{"compound": "Mo4N3", "space_group": "Imm2", "method": "DFT-r2SCAN", "interband imaginary permittivity ε″ at 3 eV": 18, "interband imaginary permittivity ε″ at 5 eV": 13}
{"compound": "Au2Zn3Zr", "space_group": "#191", "method": "DFT-r2SCAN", "Fermi-level density of states [per eV per atom]": 0.33}
{"compound": "PbS6Sn3", "space_group": "#11", "method": "r2SCAN+rVV10", "formation energy [eV/atom]": -0.50}
{"compound": "Ba2S4Sn", "space_group": "#11", "method": "r2SCAN+rVV10", "principal EFG component V_zz at the Sn site [×10²¹ V/m²]": -1.98, "asymmetry parameter of the electric field gradient at Sn": 0.54}
{"compound": "LaThN2", "space_group": "R-3m", "method": "DFT-r2SCAN", "product of resistivity and electron mean free path along the least favourable axis [×10⁻¹⁶ Ω m²]": 15.7}
{"compound": "GaRhTh", "space_group": "#189", "method": "DFT-r2SCAN", "mean atomic volume [Å³ per atom]": 20.3}
{"compound": "O13Si4V4", "space_group": "#2", "method": "r2SCAN+U shifted to the HSE06 gap", "calculated excess of the optical onset over the energy gap [eV]": 0.06, "optical absorption edge at 10 μm⁻¹ (direct transitions only) [eV]": 1.15, "ideal solar cell efficiency for a 0.5 μm thick absorber with direct absorption only [%]": 25.8}
{"compound": "Se4TaTi", "space_group": "#10", "method": "r2SCAN+rVV10", "remark": "metallic, and in good metals electrons carry most of the heat", "Pugh's ratio B/G": 1.41, "longitudinal wave velocity [km/s]": 3.42, "v_t [km/s]": 2.07, "average sound velocity [km/s]": 2.28, "Debye characteristic temperature [K]": 242, "κ_min [W m⁻¹ K⁻¹]": 0.53}